DFT results

| Crystal | Space group | Case | Method | Remark | Calculated band-gap shrinkage [eV] | Valence band maximum relative to that of the perfect crystal [eV] | E_CBM − E_CBM(perfect crystal) [eV] |
|---|---|---|---|---|---|---|---|
| SiC | P63mc | single Shockley stacking fault (4,2) on (0001), 6H polytype, Zhdanov numbers counted towards the Si face, under 2% tensile biaxial strain in the plane, repeated every 45 Å | TASK on r2SCAN geometries | not checked against measurements; a shift away from the gap comes only from the repetition | 0.224 | -0.009 | -0.233 |
| cubic boron phosphide (BP) | F4̄3m | (111) coherent twin boundary, rotational twin, periodic images 34 Å apart | DFT (r2SCAN) | not checked against measurements; a shift away from the gap comes only from the repetition | -0.032 | 0.024 | 0.057 |